DFT results

Crystal & Space group & Case & Functional & Remark & Result & expt. \\
\hline
Ni6AlSb & Pmm2 & - & MACE-MPA-0 (machine-learned potential) & - & volume 12 Å³/atom & - \\
Ga2InP3 & P6_3mc & neutral vacancy on the phosphorus sublattice (next to 1 Ga and 3 In), 36-atom cell & hybrid DFT (HSE06) & - & calculated widest gap near the Fermi level 0.486 eV; calculated gap between filled and empty levels 0.022 eV; net spin moment of the cell 1 μB; largest spin moment on one atom 0.236 μB & - \\
MoS2Se2W & Cm & atomically thin sheet, 2 layers & HSE06@PBE & doubtful & ionization energy 5.4 eV & - \\
OZn & F-43m & (110) slab, 8.1 Å film & DFT (LDA) & doubtful: it includes the strain energy of another functional's geometry & surface energy 1.2 J/m2 & - \\
wurtzite SZn & P6_3mc & (10-10) slab, 13.1 Å film & DFT-PBEsol & - & electron affinity 3.7 eV & SZn (cubic, F-43m): electron affinity = 3.9 eV (298 K) \\
NiAs-type PV & - & (10-10) slab, 13.6 Å film & LDA (VWN) & - & density of states within about 0.2 eV of the Fermi level 0.858 states/eV per atom & - \\
ordered GaSe0.5S0.5 & R3m & - & PBE+D3(BJ) & - & volume 23 Å³/atom & - \\
CaH2 & Fm-3m & (110) surface, 17.1 Å film & DFT-PBEsol & - & electron affinity 2.4 eV & - \\
Co2NiSi6 & Immm & (100) surface, 3.8 Å film & PET-MAD-S 1.6 (machine-learned potential) & - & surface energy 1.7 J/m2 & - \\
GeSSc2Te3 & Imm2 & - & DFT-PBE & doubtful: it includes the strain energy of another functional's geometry & energy of mixing from GeSc2Te4 and GeSc2S4 in the I-4m2 structure 62.59 meV/atom & - \\
Ge2N4Sn & R3m & - & DFT-PBEsol & - & density 6.857 g/cm³; mean distance to the nearest neighbour 1.982 Å; lattice constant a 6.006 Å; lattice constant c 14.88 Å; mean distance from Sn to its 4 nearest neighbours 2.079 Å & - \\
ordered Cd0.5Hg0.5S & Pmn2_1 & (100) slab, 6.2 Å film & RPBE & - & ionization energy 5.8 eV & - \\
BiRuO3 & R3c & Cd substituting for Bi, 1 in 6 & DFT-PBE & - & lattice constant a 5.735 Å; lattice constant c 12.96 Å; mean distance from the doped site to its 6 nearest neighbours 2.513 Å; change in volume per atom -0.409 % & - \\
C14 Al2Hf & P6_3/mmc & scandium replacing hafnium, 1 in 12 & SevenNet-0 (machine-learned potential) & - & substitution energy -0.1 eV & - \\
O4SiTi & Cmmm & - & DFT-PBEsol & - & lattice constant a 6.239 Å; lattice constant b 6.294 Å; lattice constant c 2.785 Å & - \\
O3SnZn & C2/m & - & PBEsol+D3 & doubtful & hole mass (harmonic mean over directions) 3.000 m_e & - \\
HfSiC2 & R3m & Ga substituting for Si, 1 in 7 & DFT (r2SCAN) & - & lattice constant a 3.325 Å; lattice constant c 16.62 Å; mean distance from the doped site to its 4 nearest neighbours 2.146 Å; change in volume per atom 1.211 % & - \\
ordered In0.625Al0.375N & Cm & - & hybrid DFT (HSE06) & - & calculated widest gap near the Fermi level 1.921 eV; calculated gap between filled and empty levels 1.921 eV & - \\
Pt3SSe4Te & Cm & neutral tellurium on the selenium site (site 4 of 4), 27-atom cell, from the pure elements & rev-vdW-DF2 & - & defect formation energy 0.3 eV & - \\
Al2GaSb3 & P3m1 & (11-20) slab, 6.5 Å film & hybrid DFT (HSE06) & - & electron affinity 4.7 eV & - \\
ordered GaP0.5As0.5 & R3m & (11-20) slab, 9.7 Å film & HSE06+D3(BJ)-ATM & - & ionization energy 5.5 eV & - \\
AsIn3PSb & Imm2 & (010) slab, 6.6 Å film & TPSS & - & electron affinity 4.4 eV & - \\
MoS2 & - & atomically thin sheet & r2SCAN+rVV10 & - & ionization energy 6.2 eV & - \\
AsGa3Sb2 & P3m1 & (11-20) slab, 6.3 Å film & MACE-MPA-0 (machine-learned potential) & - & surface energy 0.4 J/m2 & - \\
CSi3 & P-4m2 & neutral silicon on the carbon site, 32-atom cell & GFN1-xTB (tight binding) & - & density of states within about 0.4 eV of the Fermi level 0.104 states/eV per atom & - \\
MoPtTe4 & P-6m2 & - & r2SCAN+rVV10 & - & density of states within about 0.4 eV of the Fermi level 0.448 states/eV per atom & - \\
Au4Mn & I4/m & (110) slab, 13.6 Å film & DFT (LDA) & - & work function 5.0 eV & - \\
Ge6HfNi7Zr3 & R-3m & - & DFT-PBEsol & doubtful: it includes the strain energy of another functional's geometry & energy of formation -0.7 eV/atom & - \\
L12 NbZn3 & Pm-3m & - & SCAN & - & density of states within about 0.4 eV of the Fermi level 0.328 states/eV per atom & - \\
AlCuTe2 & R-3m & - & DFT-PBEsol & - & lattice constant a 3.955 Å; lattice constant c 19.25 Å & - \\
Ge4HfSi4Ti2Zr & C2 & - & PET-OMAD-S (machine-learned potential) & - & transverse speed of sound in a polycrystal 3.570 km/s; elastic Debye temperature 468.9 K & - \\
ordered Sb2Se0.5Te2.5 & C2/m & - & PBE+D3(BJ) & - & energy of formation -0.2 eV/atom & - \\